DFT results

According to HSE06-D3(BJ)//r2SCAN+rVV10, MoO2Cl2 adsorbed on a full inhibitor layer of butanethiol (bound by BuSH → C4H9S* + H*; 0.7 per nm²) on dried amorphous SiO2 surface exposing strained Si sites (free OH density 1.4 nm⁻²) (1.45 nm² supercell) (remark: not checked against measurements; one patch of a glass that a learned potential made; the slab has a lower form) has an energy of molecular adsorption, with negative values meaning bound of -0.81 eV.

According to r2SCAN on r2SCAN+rVV10 geometries, a surface O atom (bonded to H and 2 Hf; level with the surface's top heavy atom; one of 4 alike) of hydroxylated monoclinic HfO2(001), with 7.6 bridging OH per nm² has a ground-state partial charge on O from Bader analysis of -1.31 e and a final-state partial charge on O from Bader analysis, including the charge of the core hole of -0.80 e.